Simulation summary

* PtAlSi [Cmce, orthorhombic], (100)-oriented surface: r²SCAN surface energy 1.36 J/m²
* rutile hafnium dioxide [P4$_{2}$/mnm, tetragonal]: HSE magnetic moment 0.00 μB per atom
* Sr7Pb2Ta2N6 [C2], elements: metals: r²SCAN+rVV10 energy of the cheapest swap of two unlike atoms 3.41 eV
* Sc$_{2}$ON [I4$_{1}$/amd, tetragonal], (105)-oriented surface: r²SCAN surface energy 1.83 J/m²